We ran r2SCAN+rVV10 on the etch step SF4(g) → F (on 3 Mo) + SF3 (near the surface, with no covalent bond to it) (SF4 breaking its S-F bond) on monolayer MoS2, with one top S in 16 missing (1.40 nm² cell) (remark: not checked against measurements; the path was followed in a higher electronic state) and found that its intrinsic activation barrier (referenced to the adsorbed reactants) is 0.62 eV, its E<sub>TS</sub> (relative to separated reactants) is 0.29 eV, its E<sub>a</sub> (reverse) is 1.06 eV and its overall activation energy (maximum energy increase from any state to any subsequent state) is 0.62 eV. When the reaction O-AlCl2* + H2 → O-AlHCl* + HCl (co-reactant's ligand exchange; following O-H* + AlCl3 → O-AlCl2* + HCl; the grafted Al is bonded to one O and one OH of the surface) on (101)-oriented alpha-cristobalite SiO<sub>2</sub> with a silanol number of 4.9 OH/nm2 (all single silanols) (1.63 nm² cell) is calculated with RPBE//r2SCAN+rVV10 (remark: r2SCAN+rVV10 missed its lab check on barriers), the transition-state energy above the adsorbed reactants is 1.98 eV, the energy of the transition state with respect to the infinitely separated reactants is 1.98 eV and the reverse energy barrier from the product state before desorption is 0.74 eV. We ran HSE06-D3(BJ)//r2SCAN+rVV10 on the etch step (*Si)GeCl3 + HF(g) + H2O(g) → *SiH + GeCl3F(g) + H2O(g) (HF breaking the last Ge-Si back bond, with H2O as the proton's relay) on (111)-oriented silicon in which every top surface atom carries one H atom (1.15 nm² cell) (remark: r2SCAN+rVV10 missed its lab check on barriers) and found that its intrinsic activation barrier (referenced to the adsorbed reactants) is 2.96 eV, its E<sub>TS</sub> (relative to separated reactants) is 2.18 eV and its backward activation energy E<sub>a</sub>,b (adsorbed products as reference) is 2.12 eV. We ran rev-vdW-DF2//r2SCAN+rVV10 on the ligand transfer F* + PCl3 → Cl* + PFCl2, which hands Cl to a top Ga atom (originally bonded to 3 F and 2 O) on F-terminated β-Ga<sub>2</sub>O<sub>3</sub>(010) (11.6 F/nm²) (1.37 nm² cell) (remark: r2SCAN+rVV10 missed its lab check on barriers; the surface is metastable, as it has a lower form) and found that its ΔE‡ relative to the adsorbed state is 0.52 eV, its E<sub>TS</sub> relative to the separated reactants is -0.16 eV and its transition-state energy relative to the adsorbed products is 0.76 eV. We ran HSE06-D3(BJ)//r2SCAN+rVV10 on the etch step (*Ge)Ge(OH)3 + HF(g) → *GeH + GeF(OH)3(g) (HF breaking the last Ge-Ge back bond; once the site has reacted with 2 H2O) on Ge(111), with one H on each top Ge atom (1.25 nm² cell) (remark: r2SCAN+rVV10 missed its lab check on barriers) and found that its intrinsic activation barrier (referenced to the adsorbed reactants) is 2.11 eV and its E<sub>TS</sub> (relative to separated reactants) is 1.60 eV. We ran RPBE//r2SCAN+rVV10 on the reaction H2 → H* + H* (dissociative adsorption) on InP(110) surface, no adsorbates or surface termination groups (1.47 nm² cell) (remark: r2SCAN+rVV10 missed its lab check on barriers) and found that its transition-state energy relative to the adsorbed state is 1.52 eV, its TS energy vs. separated reactants is 1.57 eV, its energy barrier of the reverse step is 1.09 eV and its overall activation energy, largest rise from any state to a later one is 1.57 eV. We ran HSE06-D3(BJ)//r2SCAN+rVV10 with a ωB97M-V cluster correction on the reaction N-SiH(NH2)(NMe2)* + NH3 → N-SiH(NH2)2* + HNMe2 (co-reactant's ligand exchange; following N-H* + SiH(NMe2)3 → N-SiH(NMe2)2* + HNMe2 and then N-SiH(NMe2)2* + NH3 → N-SiH(NH2)(NMe2)* + HNMe2; the grafted Si is bonded to one NH of the surface) on β-Si<sub>3</sub>N<sub>4</sub>(0001) surface with 6.0 NH<sub>2</sub>/nm² and 6.0 NH/nm² (1.50 nm² cell) (remark: r2SCAN+rVV10 missed its lab check on barriers) and found that its transition-state energy above the adsorbed reactants is 1.51 eV, its energy of the transition state with respect to the infinitely separated reactants is 1.18 eV and its reverse energy barrier from the product state before desorption is 1.39 eV. We ran r2SCAN+rVV10 on the etch step NF3(g) → F (on 1 Ga) + NF2 (on 1 P) (NF3 breaking its N-F bond) on bare GaP(110) (1.25 nm² cell) (remark: not checked against measurements) and found that its ΔE‡ relative to the adsorbed state is 0.13 eV, its E<sub>TS</sub> relative to the separated reactants is -0.13 eV, its E<sub>b</sub>,rev is 2.21 eV and its overall energy barrier (largest energy rise from any state to any later state) is 0.13 eV.